According to r²SCAN with HSE06 band edges, a substitutional lanthanum impurity at the strontium site (LaSr) in Ba3Sr4O7 (Immm) (Wyckoff position 4i (0, 0, 0.43)) has a charge-state transition level (+1/0) referenced to the VBM of 3.85 eV and a donor ionization energy (+1/0) of 0.00 eV.
According to HSE06, the (10-11) surface of Ag3NSeO3 (R3c) (ending in half a plane of O over AgNO, from the bulk band edges) has an E_vac − E_CBM of 4.58 eV.
According to r²SCAN+rVV10 with HSE06 band edges, a substitutional neodymium impurity at the molybdenum site (NdMo) in MoTe2 (molybdenum(IV) telluride) (P-6m2) (site at 0 0 0, multiplicity 1, Wyckoff letter a) (remark: further charges may be stable) has a number of unpaired non-4f electrons (q = +1) of 0.00, a number of unpaired non-4f electrons (q = 0) of 1 and a number of unpaired non-4f electrons (q = -1) of 2.
At the r²SCAN with HSE06 band edges level, a substitutional phosphorus impurity at the silicon site (PSi) in orthorhombic bismuth metasilicate (Cmc21) shows a charge-state transition level (+1/-1) referenced to the VBM of 3.75 eV and a charge-state transition level (+1/-1) under the CBM of 0.27 eV.
At the r²SCAN with HSE06 band edges level, a native zinc interstitial (Zn_i) in ZnSn2O5 (Cmcm) (at the allowed chemical potentials that minimize its formation energy) (remark: further charges may be stable) shows a formation energy with the Fermi level at midgap of -1.80 eV.
According to r²SCAN with HSE06 band edges, a vacancy on the niobium sublattice (VNb) in foordite tin niobate has a no. of unpaired e⁻ (charge 0) of 1, a no. of unpaired e⁻ (charge -1) of 0.00, a no. of unpaired e⁻ (charge -3) of 0.00 and a no. of unpaired e⁻ (charge -5) of 0.00.
According to r²SCAN+rVV10, In2Se5 (Cc) has a distance to the convex hull of 19 meV per atom, an energy of cohesion of 3.15 eV per atom and a density of 5.35 g cm⁻³.
According to r²SCAN with HSE06 band edges, ordered Sr2.5Ca0.5AlO4F (Fmm2) (remark: only lower bounds) has a p-type doping limit above the VBM of 0.74 eV and a depth of the n-type pinning level below E_C of 1.79 eV.
At the r²SCAN with HSE06 band edges level, a substitutional lithium impurity at the magnesium site (LiMg) in tilasite (CaMg(AsO4)F) (remark: further charges may be stable) shows an acceptor ionization energy (0/-1) of 1.76 eV and a charge-state transition level (0/-1) under the CBM of 4.55 eV.
At the r²SCAN+rVV10 with HSE06 band edges level, a substitutional lanthanum impurity at the barium site (LaBa) in BaCaZnP2 (Cmc21) (at the allowed chemical potentials that minimize its formation energy) shows a formation energy (charge +1, Fermi level at VBM) of -0.25 eV and a formation energy (charge 0, Fermi level at VBM) of 0.92 eV.
According to r²SCAN with HSE06 band edges, a substitutional oxygen impurity at the phosphorus site (OP) in Ag3P11 (Cm) (2a site (0.81, 0, 0.04), most favorable growth conditions for the defect) has a formation energy with the Fermi level at midgap of 1.75 eV.
At the HSE06 level, an interstitial hydrogen atom (H_i) in ordered PbZr0.5Ti0.5O3 (R3m) shows an emission FWHM at 300 K for hole capture in charge state 0 of 0.63 eV.
At the r2SCAN level, interstitial boron diffusion in fcc aluminium shows a migration barrier for 3D percolation of 1.02 eV.
According to HSE06, Cl on O's site in tetragonal BaO2 (I4/mmm) (remark: further charges may be stable) has a charge-state transition level (+1/-1) referenced to the VBM of 1.90 eV and a charge-state transition level (+1/-1) under the CBM of 1.92 eV.
At the r2SCAN level, the (10-110) surface of ScInS2 (R-3m) (ending in S over ScIn) shows a direction-averaged surface stress (tensile positive) of 0.4 N/m.
According to r²SCAN+rVV10 with HSE06 band edges, Hg vacancy in HgCd2Te3 (Cmc21) (in the growth that favours it most) has a formation energy with the Fermi level at midgap of 1.09 eV.
At the r2SCAN level, the As_Zn–Zn_As double antisite in monoclinic zinc diarsenide (charge: 0) shows a formation energy of a close antisite pair of 2.32 eV.
At the r2SCAN level, a self-trapped electron in Ca2ZnN2 (I4/mmm) (remark: no self-trapped carrier was found) shows a self-trapping energy of 0.00 eV.
At the r²SCAN+rVV10 level, RbTlInCl3 (C2/m) shows a distance to the convex hull of 78 meV per atom, an energy of cohesion of 3.09 eV per atom, a density of 4.46 g cm⁻³ and an energy of formation including the spin-orbit interaction of -1.430 eV per atom.
At the r²SCAN with HSE06 band edges level, Cl on O's site in Li7TaO6 (R3) (site 9b at 0.06 0.35 0.93, in the growth that favours it most) shows a formation energy (charge +1, Fermi level at VBM) of -2.12 eV, a formation energy (charge 0, Fermi level at VBM) of 3.09 eV and a formation energy (charge -1, Fermi level at VBM) of 9.91 eV.
At the r2SCAN level, a (01-18)-oriented surface of smithsonite (zinc(II) carbonate) (top layer O, then ZnCO, from the bulk band edges) shows an E_vac − E_CBM of 2.81 eV.
At the HSE06 level, the sodium–nitrogen complex (Na_i–N_O) in alpha-quartz silicon(IV) oxide shows a charge-state transition level (+1/0) referenced to the VBM of 2.56 eV and a donor ionization energy (+1/0) of 5.23 eV.
At the r²SCAN with HSE06 band edges level, zinc on the sulfur site (ZnS) in MgZn2S3 (Imm2) (4d site at (0, 0.17, 0.26), at the chemical potential limit giving the lowest defect formation energy) (remark: further charges may be stable) shows a formation energy with the Fermi level at midgap of 2.91 eV.
At the r2SCAN level, a (010)-oriented surface of Ge7Si25 (P1) (top layer Ge2Si6, then Ge2Si6 and GeSi7) shows an E_vac − E_F of 4.81 eV.